Compound & Symmetry & System & Functional & avg. NN distance r$_{NN}$ [Å] & Slab thickness between the outermost nuclei [Å] & Shortest interatomic contact [Å] \\
\hline
Zr3CoGe2 & Pnma & (001) surface, 10.4 Å film & r²SCAN & 2.535 & 9.149 & 2.343 \\